Calculated properties

dilanthanum tritelluride (La2Te3) [Fddd] | PBEsol | directionally averaged hole effective mass (harmonic mean): 0.559 m0